DFT results

Crystal; System; Method; Remark; Core-level Se 3d binding-energy shift (relative to the mean line inside the monolayer WSe2 without the defect) [eV]
single-layer WSe2 with an amorphous HfO2 overlayer; "Se atom (bonded to 3 W at 2.49 to 2.50 Å; 3.5 Å from the defect's centre; 1.4 Å into the monolayer WSe2 from the other interface) at a Se vacancy (charge 0; 1.6 Å into the monolayer WSe2 from the interface) in a stack"; HSE06 ΔSCF on HSE06+D3(BJ) geometries; "atoms' shifts narrowly missed their lab check; one small model of the interface"; -0.14